Simulation summary

At the ωB97X-D3(BJ) level, the bimolecular oxidative-addition reaction between PtCl2(CO)(g) and SiH4(g) producing PtH(SiH3)Cl2(CO)(g) shows a Hirshfeld stockholder charge of the first reactant's platinum atom of 0.41 e, an internuclear distance of the reacting Si–H bond in the second reactant of 1.48 Å, a Mayer bond order in reactant 2 of the Si–H bond involved in the reaction of 0.96 and a silicon partial charge in reactant 2 (Hirshfeld scheme) of 0.29 e.

According to ωB97X-D3(BJ), the bimolecular oxidative-addition reaction between PtCl2(CO)2(g) and SiH2Cl2(g) producing Pt(SiH2Cl)Cl3(CO)2(g) has a Hirshfeld stockholder charge of the first reactant's platinum atom of 0.33 e, an internuclear distance of the reacting Si–Cl bond in the second reactant of 2.04 Å, a Mayer bond order in reactant 2 of the Si–Cl bond involved in the reaction of 1.18 and a silicon partial charge in reactant 2 (Hirshfeld scheme) of 0.35 e.

At the ωB97X-D3(BJ) level, the gas-phase oxidative addition Pt(CH3)2(cod) + HI → PtH(CH3)2(cod)I (cod: 1,5-cyclooctadiene) shows a Hirshfeld stockholder charge of the first reactant's platinum atom of 0.36 e, an internuclear distance of the reacting I–H bond in the second reactant of 1.61 Å, a Mayer bond order in reactant 2 of the I–H bond involved in the reaction of 0.99 and an iodine partial charge in reactant 2 (Hirshfeld scheme) of -0.06 e.